First-principles data

With r²SCAN, we obtain for NaLiSO4 [P1] a calculated minimum direct band gap of 6.46 eV.
Calculations on monoclinic Zn6Ge3Se5S7 [Cm, #8] with HSE yield a calculated minimum direct band gap of 3.12 eV.
Calculations on monoclinic ThTa2O7 [C2/m, #12] with HSE yield a calculated minimum direct band gap of 4.27 eV.
Experimentally, NiAs2 (β, rammelsbergite, marcasite type, Pnnm) has a band gap of 0.05 eV (ceramic, approximate thermal gap from 400-500 K data, sintered sample, resistivity versus temperature). With HSE, we obtain for monoclinic NiAs2 [C2/c, #15] a calculated minimum direct band gap of 1.28 eV.